Simulation summary

| crystal | space group | system | functional | remark | result |
|---|---|---|---|---|---|
| amorphous InGaZnO4 (cooled at 3 K/ps) | - | Ga atom (with a share of the trapped electrons; neighbours O at 1.86, 1.98 and 2.09 Å; nearest metal Zn at 2.53 Å; 1.61 Å from the defect) at an O vacancy (charge 0; the missing O was bonded to 2 Ga and 1 Zn; nearest metals Zn at 1.4 Å, Ga at 1.6 Å, Ga at 2.6 Å, Ga at 3.2 Å and Zn at 3.5 Å) | r2SCAN | such values missed their lab check; a learned potential made the glass | ⁷¹Ga NMR quadrupolar coupling parameter C_Q -29.3 MHz; asymmetry ηQ of the quadrupole coupling tensor 0.84 |
| wurtzite gallium(III) nitride | P63mc | Ga vacancy (VGa), charge 0, spin 3/2, about C3v symmetry, nucleus: Ga with 4 N at 1.94 to 1.95 Å, 4.41 Å from the atom with the most spin, mean of 6 alike | DD-PBE0 on HSE06 geometries | the isotropic part lacks core polarization | ⁶⁹Ga isotropic hyperfine coupling -2.49 MHz; ⁶⁹Ga anisotropic hyperfine parameter b (A∥ = a + 2b) 0.22 MHz |
| Cl-covered Si(111) | - | reaction H(g) + Cl* → HCl(g) (abstraction by a radical) at a surface Si atom, 1.15 nm² simulation cell | transition-state theory on HSE06-D3(BJ)//r2SCAN+rVV10 with a CCSD(T) cluster correction | r2SCAN+rVV10 missed its lab check on barriers | log rate (base 10, s⁻¹ per free site) with the gas at 1 Torr as the initial state, at 400 °C 2.3; log rate (base 10, s⁻¹ per free site) with the gas at 1 Torr as the initial state, at 600 °C 3.2; log rate (base 10, s⁻¹ per free site) with the gas at 1 Torr as the initial state, at 800 °C 3.8; log rate (base 10, s⁻¹ per free site) with the gas at 1 Torr as the initial state, at 1000 °C 4.2 |
| rutile TiO2 | - | (110) film strained 50% of the way to the lattice of RhO2, space group Ima2, the ideal rutile cell's axes a ≤ b | r2SCAN+rVV10 | this method missed its lab check; functionals disagree on how polar it is; r2SCAN+rVV10 missed a lab check of how strain shifts anatase's soft mode; undoped rutile TiO2 comes out much too soft | soft TO mode frequency for E ∥ a 106 1/cm; soft-mode frequency (E ∥ b) 106 1/cm; soft TO mode frequency for E ∥ c 23 1/cm; soft-mode fraction of the ionic dielectric constant along a 0.52; relative weight of the soft mode in the phonon part of the permittivity (E ∥ b) 0.52; soft-mode fraction of the ionic dielectric constant along c 0.94 |
| clean Ru(0001) | - | dichlorobis(cyclopentadienyl)hafnium adsorbed on a full inhibitor layer of butanethiol (bound by BuSH → C4H9S* + ½ H2; 5.7 per nm²), 1.57 nm² periodic slab model | r2SCAN+rVV10 | not checked against measurements | molecular adsorption energy, E(surface + molecule) − E(surface) − E(molecule) -0.57 eV |
| otherwise H-covered Si0.5Ge0.5(001)-2×1, strained to the lattice of Si (−2.0%) | - | reaction Si2H6(g) → SiH3* + SiH3* (dissociative adsorption; SiH3 goes to the Si atom and SiH3 to the Ge atom) at the two atoms of one dimer (bare Si and bare Ge), 2.36 nm² cell | RPBE//r2SCAN+rVV10 | r2SCAN+rVV10 missed its lab check on barriers; one random arrangement of the alloy | Ea (relative to the adsorbed state) 0.59 eV; ETS relative to separated reactants 0.86 eV; reverse barrier 2.30 eV; max(Ej − Ei) over all states i and later states j of the reaction path 0.86 eV |
| SiI3(ads) on CoSi2(110) with Co/Si termination | - | - | RPBE//rev-vdW-DF2 | the same calculation in rev-vdW-DF2 missed its lab check; some starts fell apart, so it may be short-lived | E_form (ref. HI(g), SiH4(g), H2(g)) -2.49 eV |
| the aqueous cleavage of the Ge-Si bond of Ge(SiH3)(OH)2-SiH3 (a cluster model of SiGe) by F⁻ | - | no further explicit waters, etchant at 1 mol/L, associative path | r2SCAN-D4/SMD//B3LYP-D4 | this method missed its lab check; with so few waters the separated reactants lie too high, so the etchant seems too reactive | Gibbs energy ΔG of the post-reactive complex relative to the reactants at infinite separation (25 °C) -40.7 kJ/mol |
| gas-phase dissociation Mn2(CO)10⁺ (rearranged) → Mn(CO)5⁺ + Mn(CO)5 | - | - | ωB97M-V//ωB97X-D3(BJ) | not checked against measurements; far from the other functionals; the double hybrid and the other functionals disagree | dissociation energy at 0 K 1.23 eV |
| LuIr2 | Fd-3m | cell and coordinates from the r²SCAN meta-GGA | HSE06 | - | specific Sharvin conductance, (001) plane 0.353 ×10¹⁵ S/m²; specific Sharvin conductance, (110) plane 0.339 ×10¹⁵ S/m²; specific Sharvin conductance, (111) plane 0.340 ×10¹⁵ S/m² |
| the gas-phase dissociation CF3Br → CF3 + Br | - | - | ωB97M-V//ωB97X-D3(BJ) | not checked against measurements | bond dissociation energy at 0 K 2.98 eV |
| reaction Rh(acac)(cod)* → Rh(cyclo[CCH2CH2CHCHCH2CH2CH])(acac)* + H* on Rh(211) | - | acac: acetylacetonate, cod: 1,5-cyclooctadiene | RPBE//rev-vdW-DF2 | - | Ea from the adsorbed reactant 0.17 eV; ETS − E(gas-phase reactant) 0.27 eV |
| amorphous silicon nitride with excess silicon and 13 at.% incorporated H (SiN:H, simulated as Si52N56H16) | - | reaction Si-N + H2 → Si-H + H-N of one molecule with one Si-N bond, at one 1.79 Å bond picked as typical, with the attacked Si bonded to 1 H, 2 N and 1 Si, and the leaving N to 3 Si at angles of 108° and 115° to the bond | transition-state theory on r2SCAN+rVV10 | not checked against measurements; the glass is a bond-switching model; other bonds change too; no tunnelling or back reaction | log10 of the pre-exponential factor in s⁻¹ at 900 °C, including the zero-point contribution 12.0 |
| a 2-atom Au cluster on bare monoclinic HfO2(-111) | - | lowest flat-lying form | r2SCAN+rVV10 | - | shortest Au-Au internuclear distance in the cluster 2.52 Å; shortest interatomic distance to O in the surface 2.09 Å; sum of the Bader charges of the cluster atoms -0.12 e; μ_spin(cluster), Hirshfeld 0.0 Bohr magnetons; E_adh, frozen free-cluster reference (positive = bound) 2.63 eV |
| amorphous Ga2O3 | - | Ga atom (neighbours O at 1.85, 1.85, 1.88 and 1.90 Å; nearest metal Ga at 2.95 Å; 4.99 Å from the defect) at an O vacancy (charge +1; the missing O was bonded to 3 Ga; nearest metals Ga at 1.7 Å, Ga at 2.1 Å, Ga at 2.4 Å, Ga at 3.2 Å and Ga at 3.4 Å) | LAK on r2SCAN geometries | not checked against measurements; a learned potential made the glass; the isotropic part lacks core polarization; this form is never the stable one in HSE06 | isotropic ⁶⁹Ga hyperfine interaction A_iso 104 MHz; ⁶⁹Ga principal hyperfine coupling (smallest in magnitude) 101 MHz; principal ⁶⁹Ga hyperfine coupling constant of intermediate magnitude 101 MHz; principal ⁶⁹Ga hyperfine coupling constant of largest magnitude 110 MHz |
| aqueous-phase germanium–oxygen bond cleavage by HF in germanium modeled as the GeH(GeH3)2–OH cluster | - | 3 extra explicit H2O, [etchant] = 1 M, associative pathway | r2SCAN-D4/SMD//B3LYP-D4 | this method missed its lab check | Gibbs free energy of the reactant complex relative to the separated reactants at 25 °C 12.4 kJ/mol; Gibbs free energy of the first transition state (Ge-F bond formation and 4 H transfers) relative to the separated reactants at 25 °C 54.7 kJ/mol; G_rel of the intermediate (adduct, 25 °C, separated reactants as reference) 12.5 kJ/mol; Gibbs energy ΔG of the post-reactive complex relative to the reactants at infinite separation (25 °C) 16.0 kJ/mol |